Computed values

Ge3Si (space group P2/m), P on the Ge site (next to 3 Ge and 1 Si), substituted fraction x = 1/24; LDA (remark: doubtful: it includes the strain energy of another functional's geometry); substitution energy E_sub: 0.30 eV